First-principles data

Q: What does GGA-PBEsol give for Ga substituting for Ge (site 2 of 2) in SnGe2SiO8 (Cmm2) (25% Ga)?
A: The lattice constant a is 6.279 Å, the lattice constant b is 6.348 Å, the lattice constant c is 5.884 Å, the mean distance from the doped site to its 6 nearest neighbours is 1.977 Å and the change in volume per atom is 1.083 %.

Task: estimate the GGA-PBEsol result for a Zn atom occupying a Co lattice site in CoNi3Si4 (R3, No. 146) (1 out of 4).
Answer: lattice constant a 6.328 Å, lattice constant c 7.761 Å, mean distance from the doped site to its 7 nearest neighbours 2.516 Å and change in volume per atom 2.560 %